DFT results

formula, symmetry, theory, result, measured
HgAgCuSiTe4, #82, PET-OMAD-S (machine-learned potential), G_H 16.34 GPa; Young's modulus (Voigt–Reuss–Hill average) 44.16 GPa; maximum zone-centre phonon frequency ω_max of the modelled cell 337.0 1/cm; ΔE_mix vs. I-42m Cu2HgSiTe4 and I-42m Ag2HgSiTe4 -0.220 meV per atom; Hill-averaged Poisson ratio 0.351; longitudinal wave speed c_L in a polycrystal 3.312 km s⁻¹, -
chalcopyrite CuGaSe2, I-42d, r2SCAN, G_H 32.39 GPa; Young's modulus (Voigt–Reuss–Hill average) 84.16 GPa; elastic tensor component C11 96.88 GPa; elastic tensor component C12 55.58 GPa; elastic tensor component C13 56.49 GPa, -
NaTaN2, I-42d, PET-MAD-S 1.6+D3(BJ) (machine-learned potential), G_H 34.15 GPa; Young's modulus (Voigt–Reuss–Hill average) 87.24 GPa; elastic tensor component C11 116.8 GPa; elastic tensor component C12 34.80 GPa; elastic tensor component C13 52.69 GPa; elastic tensor component C33 78.02 GPa, -
RbRhTe2, P-3m1, PET-MAD-S 1.6 (machine-learned potential), G_H 27.00 GPa; Young's modulus (Voigt–Reuss–Hill average) 67.62 GPa; elastic tensor component C11 86.74 GPa; elastic tensor component C12 29.48 GPa; elastic tensor component C13 28.17 GPa; elastic tensor component C33 67.35 GPa, -
RhYH6, #166, SevenNet-0 (machine-learned potential), G_H 18.56 GPa; Young's modulus (Voigt–Reuss–Hill average) 51.29 GPa; elastic tensor component C11 95.47 GPa; elastic tensor component C12 58.96 GPa; elastic tensor component C13 52.97 GPa; elastic tensor component C33 135.8 GPa, -
WVTiN3, #174, MACE-MPA-0 (machine-learned potential), G_H 176.8 GPa; Young's modulus (Voigt–Reuss–Hill average) 458.4 GPa; elastic tensor component C11 653.0 GPa; elastic tensor component C12 267.3 GPa; elastic tensor component C13 211.8 GPa; elastic tensor component C33 696.0 GPa, -
Al5As2Bi3, R3m, PET-OMat-S (machine-learned potential), G_H 26.54 GPa; Young's modulus (Voigt–Reuss–Hill average) 66.95 GPa; elastic tensor component C11 84.04 GPa; elastic tensor component C12 28.96 GPa; elastic tensor component C13 24.92 GPa; elastic tensor component C33 95.08 GPa, -
ZnCdRb2Sb2, #187, BEEF-vdW, G_H 13.16 GPa; Young's modulus (Voigt–Reuss–Hill average) 32.46 GPa; elastic tensor component C11 54.66 GPa; elastic tensor component C12 20.57 GPa; elastic tensor component C13 6.26 GPa; elastic tensor component C33 25.54 GPa, -
AlN, -, PBEsol, G_H 119.7 GPa; Young's modulus (Voigt–Reuss–Hill average) 300.0 GPa; elastic tensor component C11 381.1 GPa; elastic tensor component C12 137.7 GPa; elastic tensor component C13 107.4 GPa; elastic tensor component C33 355.6 GPa, "shear modulus = 126 GPa (ceramic, hot-pressed), Young's modulus = 350 GPa (hexagonal, ceramic, approximate), C11 = 410 GPa (wurtzite, 300 K), C12 = 149 GPa, C13 = 99 GPa (wurtzite, 298 K), C33 = 389 GPa (wurtzite, 298 K)"
Hg2Au4YLa5, #107, PET-OMat-S (machine-learned potential), G_H 18.78 GPa; Young's modulus (Voigt–Reuss–Hill average) 51.07 GPa; elastic tensor component C11 88.54 GPa; elastic tensor component C12 50.65 GPa; elastic tensor component C13 45.40 GPa; elastic tensor component C33 87.44 GPa, -
ZrTiS4Br3Cl, P1, SevenNet-l3i5+D3(BJ) (machine-learned potential), G_H 12.91 GPa; Young's modulus (Voigt–Reuss–Hill average) 33.05 GPa; maximum zone-centre phonon frequency ω_max of the modelled cell 574.8 1/cm; ΔE_mix vs. P1 Zr2S4Br3Cl and P1 Ti2S4Br3Cl -4.087 meV per atom; Hill-averaged Poisson ratio 0.280, -
BaSr5SPo3Te2, Cm, PET-MAD-S 1.6 (machine-learned potential), G_H 21.16 GPa; Young's modulus (Voigt–Reuss–Hill average) 52.88 GPa; Hill-averaged Poisson ratio 0.249; longitudinal wave speed c_L in a polycrystal 3.400 km s⁻¹; polycrystalline transverse sound velocity 1.965 km s⁻¹; Debye temperature from elastic constants 193.8 K, -